* Mg2SiO4 (Cmc21), Lu substituting for Mg (4-fold site), 1 in 12: optB88-vdW (remark: doubtful: it includes the strain energy of another functional's geometry) substitution energy 1.30 eV
* Ca1 Cu6 Mg6 (P6/mmm), neutral copper-site vacancy, periodic cell with 39 atoms: DFT (LDA) DOS within ~0.4 eV of EF 0.392 states/eV per atom
* Al3 Cu1 Ga4 La2 (P-4m2), neutral aluminum-site vacancy (5-fold site), periodic cell with 30 atoms: DFT-HSE06 (remark: doubtful: the average over energy may be far from the value at the Fermi level itself, and can even change the other way) DOS within ~0.4 eV of EF 0.242 states/eV per atom
* As3 Nb4 P3 Ta2 (Cm): DFT-PBEsol DOS within ~0.4 eV of EF 0.248 states/eV per atom
* Au3 Pd4 Sn1 (I4/mmm), (100) slab, 6.3 Å thin film: r2SCAN+D3(BJ) work function φ 4.94 eV
* Al1 B8 In1 P6 Sb4 (Pm): DFT-HSE06 lowest photon energy hν with α ≥ 10 μm⁻¹ 3.123 eV, reflectivity R(λ = 589 nm) 29.57 %, refractive index at 589 nm 3.383, k (589 nm) 0.047, refractive index at 193 nm 2.152, k (193 nm) 3.460
* Ag1 Au4 Pd4 (I4/mmm), (100) slab, 16.9 Å thin film: rev-vdW-DF2 work function φ 5.32 eV
* ordered Rb0.5Na2.5As (P3m1): AM05 reflectivity R(λ = 589 nm) 39.05 %, refractive index at 589 nm 3.324, k (589 nm) 1.766, refractive index at 193 nm 0.635, k (193 nm) 1.218
* Pb3 S1 Se1 Te1 (P3m1): vdW-DF theoretical widest DOS gap near the Fermi level EF 0.736 eV, theoretical electronic gap between occupied and empty levels 0.736 eV
* Al4 As4 Se1 Zn1 (R3m): DFT (LDA) theoretical bandgap energy 1.38 eV
* Al3 Pd2 Pt1 Zr3 (P-62m): DFT-PBEsol DOS within ~0.2 eV of EF 0.670 states/eV per atom, polycrystalline shear modulus in the Voigt-Reuss-Hill approximation 40.48 GPa, Hill-averaged Young's modulus 111.5 GPa, C11 212.3 GPa, C12 89.46 GPa, C13 150.3 GPa
* Ru2RhAl3 (P-3m1), neutral Al vacancy (next to 2 Rh and 6 Ru), 36-atom cell: DFT-r2SCAN DOS within ~0.4 eV of EF 0.649 states/eV per atom
* Nb2 Si2 W1 (P4/mbm), (101) slab, 9.3 Å thin film: DFT-PBEsol DOS within ~0.2 eV of EF 0.636 states/eV per atom
* O15 Sb3 Sr5 Ta1 (P3m1): MACE-MPA-0 (machine-learned potential) V/N 13.9 Å^3/atom
* Co4 Ni4 Pt1 (I4/mmm), (110) slab, 15.9 Å thin film: DFT-r2SCAN DOS within ~0.2 eV of EF 0.871 states/eV per atom, DOS spin polarization near EF -67.14 %, largest on-site spin moment 2.143 μB
* Sr2Pd3ZnSi4 (C222): HISS DOS within ~0.4 eV of EF 0.316 states/eV per atom
* MoWPt6Cu4 (I4/mmm): EAM (force field) bulk modulus B0 194 GPa
* Al1 W1 (Fd-3m): PET-OMAD-S (machine-learned potential) V/N 15.0 Å^3/atom
* Al2 As5 B4 P1 (Cm), antimony dopant on an arsenic site (site 3 of 5), 1 of 15 replaced: DFT-r2SCAN substitution energy 0.93 eV
* Ca2Cu4ZnGe3 (P-4m2), neutral Ge-on-Ca antisite, 30-atom cell, from the pure elements: r2SCAN+rVV10 defect formation enthalpy ΔHf 3.36 eV
* La2 Ni1 Y1 (Pnma): HISS theoretical bandgap energy 0.00 eV
* C2 P2 Ti1 V3 (P3m1): DFT-PBEsol bulk modulus B0 233 GPa
* Al2 Sr1 Te4 (I422), (100) slab, 8.2 Å thin film: DFT-PBEsol γ_surf 0.21 J m-2
* ScGa (Cmcm), (100) surface, 4.0 Å film: DFT-r2SCAN theoretical bandgap energy 0.00 eV